Relaxed structures from a DFT study of B on C's site next to Cl on C's site in SiC (P63mc); 4H polytype, on the hexagonal site of C and the quasi-cubic site of C

They can include metastable forms, forms that only their symmetry keeps from distorting, and reference structures, such as a clean host or a free molecule. Many lattices were held, and may come from another functional. Learned potentials proposed many of the starting structures, and made any amorphous part.

A supercell with the defect (1 B, 78 C, 1 Cl and 80 Si atoms, charge -1, net moment 1 μB), relaxed in HSE06:
160
Lattice="-6.1558 10.6622 0 7.6948 -2.6655 -10.0772 -12.3116 -5.3311 0" pbc="T T T"
Si -0.002 -5.329 -10.069
Si -6.18 -0.036 -10.074
Si -3.078 -0.015 -10.062
Si 0.028 -0.033 -10.07
Si -7.736 2.658 -10.073
Si 1.574 2.658 -10.07
Si 0.004 5.34 -10.066
Si 3.072 5.33 -10.076
Si 1.597 -2.672 -10.04
Si 4.57 -2.657 -10.042
Si -4.887 2.504 -9.984
Si -1.277 2.51 -9.957
Si -3.075 6.009 -9.817
C -6.151 -5.317 -8.194
C -3.077 -5.332 -8.193
C -7.7 -2.672 -8.198
C -4.613 -2.661 -8.194
C -1.538 -2.663 -8.198
C 1.509 -2.634 -8.154
C 4.656 -2.625 -8.156
C -9.238 -0.002 -8.187
C -6.179 -0.032 -8.189
C -3.056 -0.026 -8.185
C 0.008 0.005 -8.181
C 3.077 0.002 -8.19
C -10.78 2.662 -8.196
C -7.73 2.66 -8.189
B -4.616 2.662 -8.153
C -1.488 2.655 -8.152
C 1.558 2.666 -8.181
C 0 5.334 -8.18
C -6.165 5.363 -8.187
C -3.055 5.338 -8.104
Si -4.62 -6.225 -7.575
Si -3.071 -3.55 -7.576
Si -6.156 -3.546 -7.575
Si -0.009 -3.535 -7.554
Si -7.705 -0.904 -7.558
Si -4.618 -0.882 -7.563
Si -1.528 -0.902 -7.558
Si 4.626 -0.874 -7.556
Si -9.25 1.779 -7.559
Si 3.086 1.772 -7.558
Si -7.688 4.441 -7.565
Si 1.54 4.443 -7.553
Si -3.069 7.153 -7.6
Si 1.535 -0.883 -7.543
Si -3.052 1.748 -7.54
Si -6.197 1.752 -7.538
Si 0.04 1.766 -7.531
Si -1.538 4.446 -7.538
Si -4.621 4.476 -7.542
Si -0.003 7.122 -7.55
C -7.703 -6.209 -5.67
C -9.237 -3.553 -5.663
C -6.17 -3.54 -5.688
C -3.064 -3.545 -5.688
C -10.774 -0.888 -5.657
C -7.701 -0.89 -5.664
C -4.619 -0.876 -5.677
C -1.537 -0.89 -5.661
C 1.536 -0.88 -5.651
C -12.315 1.775 -5.654
C -9.24 1.775 -5.661
C -10.775 4.424 -5.687
C -7.688 4.435 -5.675
C -6.159 7.11 -5.657
C -3.081 7.127 -5.664
C -6.177 1.766 -5.639
C -3.058 1.77 -5.641
C 0.007 1.776 -5.646
C -1.536 4.441 -5.648
C -4.62 4.465 -5.64
Si -6.149 -5.322 -5.074
Si -7.699 -2.664 -5.051
Si -4.615 -2.665 -5.075
Si -4.618 2.673 -5.064
Si -9.238 5.334 -5.08
Si -1.549 8.004 -5.05
Si -10.768 -2.663 -5.033
Si -1.535 -2.666 -5.046
Si -12.313 0.001 -5.033
Si -9.232 0.001 -5.037
Si -6.159 -0.001 -5.036
Si -3.075 0.001 -5.035
Si -0.002 -0.001 -5.03
Si 3.076 0.002 -5.041
Si -10.776 2.663 -5.047
Si -7.698 2.665 -5.037
Si -1.536 2.666 -5.026
Si -6.156 5.334 -5.037
Si -3.081 5.35 -5.046
Si -4.614 7.999 -5.043
C -9.247 -5.334 -3.154
C -7.696 -2.669 -3.162
C -4.617 -2.611 -3.176
C -6.155 -0.003 -3.15
C -13.857 2.662 -3.158
C -4.616 2.672 -3.169
C -12.362 5.302 -3.172
C -9.184 5.3 -3.177
C -3.075 5.335 -3.15
C -7.697 7.991 -3.153
C -10.772 -2.665 -3.146
C -12.307 0.002 -3.145
C -9.229 0 -3.146
C -3.078 0.001 -3.15
C -0.01 -0.001 -3.143
C -10.769 2.668 -3.149
C -7.693 2.663 -3.144
C -1.535 2.669 -3.14
C -6.154 5.332 -3.144
Si -10.771 6.22 -3.114
C -4.623 7.998 -3.147
Si -10.783 -4.444 -2.521
Si -7.713 -4.444 -2.538
Si -12.31 -1.775 -2.515
Si -9.231 -1.777 -2.519
Si -6.161 -1.773 -2.52
Si -3.072 -1.77 -2.519
Si -13.851 0.887 -2.526
Si -10.766 0.887 -2.518
Si -7.684 0.886 -2.508
Si -4.617 0.901 -2.529
Si -1.546 0.892 -2.506
Si -12.322 3.539 -2.538
Si -9.223 3.546 -2.525
Si -15.393 3.553 -2.525
Si -6.15 3.553 -2.524
Si -3.08 3.556 -2.526
Si -7.683 6.217 -2.527
Si -4.612 6.221 -2.525
Si -6.159 8.883 -2.518
C -6.21 -1.773 -0.651
C -4.618 0.935 -0.651
C -12.325 3.508 -0.65
C -13.89 6.219 -0.651
Cl -10.739 6.225 -0.66
C -10.792 -4.442 -0.627
C -12.309 -1.772 -0.623
C -9.234 -1.781 -0.626
C -13.85 0.875 -0.631
C -10.762 0.887 -0.625
C -7.676 0.885 -0.617
C -1.549 0.899 -0.618
C -15.394 3.549 -0.625
C -9.222 3.527 -0.62
C -6.151 3.559 -0.624
C -3.074 3.559 -0.628
C -7.666 6.221 -0.619
C -4.605 6.222 -0.627
C -9.173 8.899 -0.646
C -6.155 8.882 -0.622
Si -10.775 -2.664 -0.003
Si -12.305 -0.002 -0.004
Si -9.215 -0.001 -0.004
Si -0.025 0.001 -0.004
Si -4.611 2.674 -0.007
Si -1.539 2.667 -0.005
Si -3.074 5.324 -0.006
